Simulation summary

Ni3In7 (Im-3m), neutral In vacancy (7-fold site), 40-atom cell by r2SCAN => mean outward shift of the defect site's first shell of neighbours -0.173 Å, largest shift of a host atom 0.553 Å
Al6NiRh3 (P3m1), neutral Ni_Rh defect (site 2 of 3), supercell of 30 atoms by r2SCAN => mean outward shift of the defect site's first shell of neighbours -0.025 Å, largest shift of a host atom 0.037 Å